Simulation summary

Sn2GePb5 (P3m1, trigonal)
functional: PBEsol
enthalpy of formation: 0.29 eV per atom

Mo3Ge2Si4 (C222, orthorhombic)
functional: PBEsol
enthalpy of formation: -0.43 eV per atom

lithium niobite (R3m, rhombohedral)
functional: LDA
enthalpy of formation: -2.75 eV per atom

Lu2NO (R-3m, rhombohedral)
functional: MS2
enthalpy of formation: -2.46 eV per atom

Ti2TaSn (Ama2)
functional: HSE06
remark: doubtful: it includes the strain energy of another functional's geometry
enthalpy of formation: -0.22 eV per atom

SrAgAsO4 (Cmcm, orthorhombic)
functional: MACE-MPA-0 (machine-learned potential)
enthalpy of formation: -1.78 eV per atom

Zr2Zn3Si (Pmm2, orthorhombic)
functional: SG4
enthalpy of formation: -0.49 eV per atom

Hf2TiSe6 (R-3, rhombohedral)
functional: HSE06+D3(BJ)
enthalpy of formation: -1.45 eV per atom